gas-phase reaction Mo(NtBu)2(StBu)2 + NH3 → Mo(NtBu)2(NH2)(StBu) + tBuSH by PBE0-D3(BJ) => magnitude of the imaginary frequency at the transition state 327 1/cm, d(N-H) of the breaking bond in the transition state 1.672 angstrom, d(Mo-S) of the breaking bond in the transition state 2.825 angstrom, d$_{TS}$(S-H), forming bond 1.416 angstrom, d$_{TS}$(Mo-N), forming bond 2.118 angstrom
gas-phase reaction AlEt3 + NH3 → AlEt2(NH2) + C2H6 by PBE0-D3(BJ) => magnitude of the imaginary frequency at the transition state 1433 1/cm, d(N-H) of the breaking bond in the transition state 1.319 angstrom, d(Al-C) of the breaking bond in the transition state 2.184 angstrom, d$_{TS}$(C-H), forming bond 1.443 angstrom, d$_{TS}$(Al-N), forming bond 1.927 angstrom
gas-phase reaction WO2(OiPr)2 → WO2(OH)(OiPr) + propene by PBE0-D3(BJ) => magnitude of the imaginary frequency at the transition state 833 1/cm, d(C-H) of the breaking bond in the transition state 1.188 angstrom, d(O-C) of the breaking bond in the transition state 2.396 angstrom, d$_{TS}$(O-H), forming bond 1.644 angstrom
gas-phase reaction Sn(nBu)Cl3 → SnHCl3 + C4H8, C4H8: 1-butene by PBE0-D3(BJ) => magnitude of the imaginary frequency at the transition state 866 1/cm, d(C-H) of the breaking bond in the transition state 1.811 angstrom, d(Sn-C) of the breaking bond in the transition state 2.230 angstrom, d$_{TS}$(Sn-H), forming bond 1.823 angstrom
gas-phase reaction AlMe2(OiPr) + HF → AlMe2F + iPrOH by PBE0-D3(BJ) => magnitude of the imaginary frequency at the transition state 60 1/cm, d(F-H) of the breaking bond in the transition state 0.958 angstrom, d(Al-O) of the breaking bond in the transition state 1.735 angstrom, d$_{TS}$(O-H), forming bond 1.587 angstrom, d$_{TS}$(Al-F), forming bond 2.899 angstrom
gas-phase reaction AlF3 + H2S → AlF2(SH) + HF by PBE0-D3(BJ) => magnitude of the imaginary frequency at the transition state 334 1/cm, d(S-H) of the breaking bond in the transition state 1.789 angstrom, d(Al-F) of the breaking bond in the transition state 1.864 angstrom, d$_{TS}$(F-H), forming bond 1.082 angstrom, d$_{TS}$(Al-S), forming bond 2.284 angstrom
gas-phase reaction GaMe2(NHiPr) → GaMe2(NH2) + propene by PBE0-D3(BJ) => magnitude of the imaginary frequency at the transition state 1285 1/cm, d(C-H) of the breaking bond in the transition state 1.663 angstrom, d(N-C) of the breaking bond in the transition state 1.557 angstrom, d$_{TS}$(N-H), forming bond 1.171 angstrom
gas-phase reaction Si3H8 + HF → SiH2(SiH3)F + SiH4 by PBE0-D3(BJ) => magnitude of the imaginary frequency at the transition state 1167 1/cm, d(F-H) of the breaking bond in the transition state 1.221 angstrom, breaking Si-Si bond length in the transition state 2.568 angstrom, d$_{TS}$(Si-H), forming bond 1.798 angstrom, d$_{TS}$(Si-F), forming bond 1.995 angstrom
the gas-phase reaction GaMe2(NEtMe) → GaMe2(NHMe) + C2H4 by PBE0-D3(BJ) => magnitude of the imaginary frequency at the transition state 709 1/cm, d(C-H) of the breaking bond in the transition state 1.754 angstrom, d(N-C) of the breaking bond in the transition state 1.541 angstrom, d$_{TS}$(N-H), forming bond 1.127 angstrom
gas-phase reaction P(NEt2)3 → PH(NEt2)2 + EtN=CHMe by PBE0-D3(BJ) => magnitude of the imaginary frequency at the transition state 825 1/cm, d(C-H) of the breaking bond in the transition state 2.024 angstrom, d(P-N) of the breaking bond in the transition state 1.625 angstrom, d$_{TS}$(P-H), forming bond 1.445 angstrom
the gas-phase reaction Al(C2H5)2F → AlH(C2H5)F + C2H4 by PBE0-D3(BJ) => magnitude of the imaginary frequency at the transition state 652 1/cm, C–H distance in the transition state, breaking bond 1.74 angstrom, Al–C distance in the transition state, breaking bond 2.12 angstrom, d$_{TS}$(Al-H), forming bond 1.668 angstrom
gas-phase reaction Zr(NEtMe)4 → Zr(NHMe)(NEtMe)3 + C2H4 by PBE0-D3(BJ) => magnitude of the imaginary frequency at the transition state 1034 1/cm, d(C-H) of the breaking bond in the transition state 1.691 angstrom, d(N-C) of the breaking bond in the transition state 1.536 angstrom, d$_{TS}$(N-H), forming bond 1.157 angstrom